First-principles data

HSE06 predicts that LuHOSe(100) surface (#11) (15.2 Å film) has a specific surface energy of 0.48 J/m2.
r2SCAN gives the (010) surface of Hf2CoAu (P21/m) (4.2 Å film) a specific surface energy of 1.92 J/m2.